| formula | symmetry | case | functional | cell volume per atom [Å³ per atom] |
|---|---|---|---|---|
| Fe3CoPd4Ni4 | Pmm2 | -0.8% biaxial strain in the (001) plane | EAM (force field) | 12.6 |
| CaGa2 | P6_3/mmc | - | PBE | 21.8 |